Calculated properties

rhombohedral ScSe$_3$Si (R-3)
functional: HSE06+D3(BJ)
energy of formation: -1.24 eV/atom

Zr2N2O (I4/mmm)
functional: TM
energy of formation: -2.12 eV/atom

orthorhombic molybdenum zirconium tantalum silicide MoZrTa$_2$Si$_2$ (Fmm2)
functional: r2SCAN+SOC
energy of formation: -0.56 eV/atom

monoclinic Fe-Ru-Pt compound FeRu$_3$Pt$_8$ (C2/m)
functional: r2SCAN
remark: not the ground state; doubtful
energy of formation: -0.09 eV/atom

rhombohedral Ga$_2$GeS (R-3m)
functional: r2SCAN+SOC
energy of formation: -0.09 eV/atom

rhombohedral AsB$_3$InN$_3$ (R3m)
functional: BEEF-vdW
energy of formation: 0.10 eV/atom

tetragonal Ru-Rh compound Ru$_2$Rh (I4/mmm)
functional: HSE06
energy of formation: 0.05 eV/atom

tetragonal SeSi$_2$TeZr$_2$ (P4mm)
functional: r2SCAN
energy of formation: -1.05 eV/atom

orthorhombic barium tin oxide BaSnO$_3$ (Pnma)
functional: PBEsol
energy of formation: -2.15 eV/atom

tetragonal rubidium chloride RbCl$_2$ (I4/mmm)
functional: mBEEF
energy of formation: -1.54 eV/atom

hexagonal Al$_3$AsP$_2$ (P6$_3$mc)
functional: HSE06
remark: doubtful: it includes the strain energy of another functional's geometry
energy of formation: -0.69 eV/atom

monoclinic HfZrTiS6 (#8)
functional: LDA
remark: doubtful: it includes the strain energy of another functional's geometry
energy of formation: -1.60 eV/atom

SrHSI (P63mc)
functional: HSE06
energy of formation: -1.41 eV/atom

rock-salt GeSe
functional: LDA
energy of formation: -0.22 eV/atom
observed: GeSe (Pnma): formation enthalpy -50.3 kJ/mol (298.15 K)

CsKAgSb (Ama2)
functional: GAM
energy of formation: -0.26 eV/atom

rhombohedral gallium aluminum phosphide Ga$_3$Al$_4$P$_7$ (R3m)
functional: PBEsol
energy of formation: -0.50 eV/atom